Simulation summary

Li2SnGeSe2S2 [Fmm2] was studied in r2SCAN+SOC, where its effective mass of electrons equals 0.50 m_e.
Within DFT (r2SCAN), NaLiSn2Br6 [R3] is found to have an effective mass of electrons of 0.90 m_e.
Within DFT (r2SCAN), NaAsS2 [C2/c] is found to have an effective mass of electrons of 0.40 m_e.
Ti3Pt3Ge2Sn [I-4m2] was studied in DFT (PBEsol) (remark: doubtful), where its effective mass of electrons equals 0.57 m_e.
Within hybrid DFT (HSE06), In5P4Sb [I-4] is found to have an effective mass of electrons of 0.07 m_e.
Within optB88-vdW, BaO3 [Aea2] is found to have an effective mass of electrons of 1.41 m_e.
Mg2YNbO6 [R3] was studied in MVS (remark: doubtful), where its effective mass of electrons equals 2.19 m_e.
Within r2SCAN+rVV10, Ca4TaNbN6 [C2] is found to have an effective mass of electrons of 0.52 m_e.
Within DFT (r2SCAN), Ba2CdWO6 [I4/m] (remark: doubtful) is found to have an effective mass of electrons of 1.89 m_e.
Within DFT (r2SCAN), Cs2LiIrCl6 [Fm-3m] is found to have an effective mass of electrons of 0.83 m_e.
Within HSE12s, EuLiSF [P4/nmm] is found to have an effective mass of electrons of 0.54 m_e.
Hf3S5Se [R3] was studied in HSE06+D3(BJ), where its effective mass of electrons equals 0.55 m_e.
Rb2NaTlI4 [P2/m] was studied in DFT (LDA), where its effective mass of electrons equals 0.45 m_e.
Within SCAN+rVV10, InGaAlN3 [P3m1] is found to have an effective mass of electrons of 0.15 m_e.
Within hybrid DFT (HSE06), Zr3PtS3Se5 [P3m1] is found to have an effective mass of electrons of 0.61 m_e.
CaGa2O4 (monocalcium gallate) [P2_1/m] was studied in DFT (PBEsol), where its effective mass of electrons equals 0.33 m_e.